DFT results

formula & space group & system & method & remark & result \\
\hline
CV$_2$ & P$\bar{3}$m1 & Br substituting for C (Br$_\text{C}$), on 1 of 9 sublattice sites & DFT-LDA & - & density of states N(E) averaged over approximately E$_F$ ± 0.4 eV 0.737 states/eV per atom \\
Mo2SSe2Te & C2/m & sheet, 1 layer & rVV10 & - & E$_{form}$ -0.47 eV per atom \\
AgH$_3$NBr(010) slab & P2$_1$/m & 11.8 Å thin film & DFT (PBEsol) & - & electron affinity (EA) 2.76 eV \\
magnesium bismuthide(0001) slab & R$\bar{3}$c & 8.6 Å thin film & DFT (PBEsol) & - & specific surface energy 0.46 J/m^2 \\
VZrSb & I4/mmm & - & PBEsol+DMFT & - & largest screened d-shell local moment in the paramagnetic phase 0.289 Bohr magnetons; largest unscreened (instantaneous) d-shell local moment 1.886 Bohr magnetons; mass enhancement m*/m 1.227 \\
Pd$_3$IrNb$_4$Si$_4$ & Pm & Ge substituting for Si (GeSi) (site 4 of 4), on 1 of 8 sublattice sites & r2SCAN+SOC & - & substitution energy E$_{sub}$ 0.82 eV \\
Rh$_6$BSn$_4$ & P6$_3$/mmc & Ga substituting for B (GaB), on 1 of 4 sublattice sites & MS-B86bl & doubtful: it includes the strain energy of another functional's geometry & substitution energy E$_{sub}$ 1.87 eV \\
Cu2InAlSe4 & I-42m & - & PET-OMat-S (machine-learned potential) & - & min. optical phonon freq. at Γ (imag. as negative) 54.03 cm-1 \\
ordered YHf$_{0.5}$Zr$_{0.5}$N$_2$ & P2/m & neutral antisite Zr on the Hf sublattice (ZrHf), supercell of 32 atoms & r2SCAN meta-GGA & - & density of states N(E) averaged over approximately E$_F$ ± 0.4 eV 0.222 states/eV per atom \\
gadolinium niobate & C2/c & - & MS-PBEl & - & maximum site-projected spin moment 6.815 Bohr magnetons \\
Y2PTe & P63/mmc & - & DFT (PBEsol) & - & min. optical phonon freq. at Γ (imag. as negative) 78.26 cm-1 \\
nickel germanate & Fd$\bar{3}$m & Cl substituting for O (ClO), on 1 of 32 sublattice sites & r2SCAN+rVV10 & - & substitution energy E$_{sub}$ 3.87 eV \\
CuAl2-type In$_2$Cu & I4/mcm & - & r2SCAN+SOC & - & density of states N(E) averaged over approximately E$_F$ ± 0.4 eV 0.327 states/eV per atom \\
Ga$_2$CuPtCa & P4/nmm & - & HSE06 hybrid DFT & doubtful: it includes the strain energy of another functional's geometry & E$_{form}$ -0.66 eV per atom \\
HCoOCl & P6$_3$mc & Fe substituting for Co (FeCo), dopant: Fe, 12.5% & M05-2X & - & cell spin magnetic moment 25 Bohr magnetons; maximum site-projected spin moment 3.721 Bohr magnetons \\
MnFeNi2 & R3m & - & r2SCAN meta-GGA & - & net magnetic moment μ 1.94 μB per atom \\